First-principles data

Task: estimate the LAK on r2SCAN geometries result for an O atom (bonded to 4 In; 2.92 Å from the defect) at interstitial H (charge -1; as H on metal; nearest metals In at 2.0 Å, In at 2.0 Å, In at 2.7 Å, In at 3.1 Å and In at 3.2 Å) in indium zinc oxide (amorphous, 5 In per 1 Zn) (remark: such values missed their lab check; a learned potential made the glass; usually not the lowest form at this charge; includes a lasting rearrangement of the glass).
Answer: quadrupole coupling C_Q of ¹⁷O 2.57 MHz

Task: estimate the harmonic transition-state theory on r2SCAN+rVV10//rev-vdW-DF2 result for c-[C(CH3)(O)CHCHCHCH]* → CH3C(O)CHCHCHCH* on Ir(211) (remark: the same calculation in rev-vdW-DF2 missed its lab check on barriers).
Answer: log10 of the forward rate constant in s⁻¹ (200 °C) 1.8, log10 of the forward rate constant in s⁻¹ (300 °C) 3.8, log10 of the forward rate constant in s⁻¹ (400 °C) 5.3 and log10 of the backward rate constant in s⁻¹ (300 °C) 1.4

Task: estimate the RPBE on rescaled r2SCAN geometries result for one additional C atom incorporated in an amorphous Ta4N5 matrix (in one cell, at the most stable site, with nearby atoms Ta 1.98, Ta 2.03, Ta 2.24, Ta 2.28, Ta 2.33 Å away, without zero-point energy) (remark: not checked against measurements; a learned potential made the glass).
Answer: solution energy at the most stable site (per atom, from diamond) -0.15 eV

Task: estimate the transition-state theory on r2SCAN+rVV10 with rev-vdW-DF2's prefactor result for Al adatom on bare TiN(111), Ti-terminated (remark: this method missed its lab check on barriers; the program warned about an electronic state; the slab's magnetism may be an artefact; only a scale, as the barrier is under 3 kT).
Answer: rate per path of hopping in the easiest direction (400 °C) 3.8e+11 s⁻¹